DFT results

We ran PBE on Co₄HfSi₄Zr (C2/m) (applied [001]–[010] shear of +3.6%) and found that its density of states within about 0.2 eV of the Fermi level is 0.544 states/eV per atom, its energy relative to the unstrained cell is 7.220 meV/atom and its shear stress is 4.772 GPa. We ran PBE+D3(BJ) on NaCl-type indium(II) telluride (P = 1 GPa) and found that its density of states within about 0.2 eV of the Fermi level is 0.449 states/eV per atom.